Q: What does DFT-PBE give for rhombohedral Y₁₂Cr₆In (space group R3̄, rhombohedral)?
A: The maximum atom-resolved spin moment is 2.550 Bohr magnetons.

Q: What does PBE+U give for Li6TiMn2F18 (space group P-3m1)?
A: The maximum atom-resolved spin moment is 2.970 Bohr magnetons.

Q: What does PBE+U give for KCo2O3 (space group R-3m)?
A: The maximum atom-resolved spin moment is 1.340 Bohr magnetons.

Task: estimate the PBE+U result for tetragonal Mg₆MnZnO₈ (space group P4/mmm, tetragonal).
Answer: maximum atom-resolved spin moment 4.590 Bohr magnetons

Q: What does PBE+U give for rhombohedral Eu₅Ni₂B₆ (space group R3̄m, rhombohedral)?
A: The maximum atom-resolved spin moment is 6.910 Bohr magnetons.

Q: What does PBE+U give for CuMnAs2O7 (space group C2)?
A: The maximum atom-resolved spin moment is 4.480 Bohr magnetons.

Q: What does PBE+U give for rhombohedral EuCu₅In (space group R3̄m, rhombohedral)?
A: The maximum atom-resolved spin moment is 6.710 Bohr magnetons.

Q: What does DFT-PBE give for hexagonal BaVSe₃ (+2% equibiaxial strain in (0001), other strain components zero) (remark: doubtful: the k-mesh, or the interpolation on it, may be too coarse)?
A: The maximum atom-resolved spin moment is 1.014 Bohr magnetons.

Q: What does PBE+U give for EuFe4B4 (space group P42/n)?
A: The maximum atom-resolved spin moment is 6.610 Bohr magnetons.

Task: estimate the LDA+U result for orthorhombic MnGeO₄ (space group Cmmm, orthorhombic) (remark: not the ground state).
Answer: maximum atom-resolved spin moment 2.908 Bohr magnetons

Q: What does DFT-PBE give for a two-dimensional crystal of CoBr₂?
A: The maximum atom-resolved spin moment is 2.417 Bohr magnetons.

Q: What does DFT-PBE give for tetragonal BaNi₄Cu₅Ge₄ (space group I4/mcm, tetragonal)?
A: The maximum atom-resolved spin moment is 0.000 Bohr magnetons.